| formula | symmetry | system | theory | remark | result |
|---|---|---|---|---|---|
| ZrS2I2 | C2/m | two-dimensional structure, 1L nanosheet | HSE06+D3 | - | ionization potential 6.7 eV |
| Nb2AlC MAX phase | P63/mmc | Sr substituting for Nb, 1 in 16 | DFT (PBEsol) | - | energy of substitution 3.8 eV |
| GaAl5N6 | Amm2 | neutral N vacancy (site 2 of 6), 48-atom simulation cell | sX-LDA | - | computed largest spacing between adjacent energy levels near the Fermi level 2.231 eV; computed occupied-unoccupied gap 0.561 eV; net magnetic moment of the simulation cell (spin only) 1 μ_B; largest atomic spin magnetic moment 0.099 μ_B |
| Ca3Ni4Sn4 | I-43m | neutral Ni vacancy, relative to the pure elements, supercell of 33 atoms | BEEF-vdW | doubtful: it includes the strain energy of another functional's geometry | energy of formation 0.6 eV |
| rocksalt radium oxide | - | Y-for-Ra substitution, 1/16 substitution | r2SCAN meta-GGA | - | a 5.663 angstrom; average distance from the impurity site to the 6 nearest atoms 2.397 angstrom; atomic volume change ΔΩ/Ω_0 -3.546 % |
| RhNi4CuAl6 | Amm2 | neutral antisite Cu on the Ni sublattice (site 2 of 4), 24-atom simulation cell | DFT (PBEsol) | - | N(E) within ~0.4 eV of E_F 0.372 states/eV per atom |
| FeSi2 | P4/mmm | Ni substituting for Si, 1 in 16 | DFT (PBEsol) | - | energy of substitution 0.5 eV |
| MgCdSSe | P4/mmm | (110) surface, 13.6 Å film | PBEsol+D3(BJ) | - | N(E) within ~0.2 eV of E_F 0.068 states/eV per atom |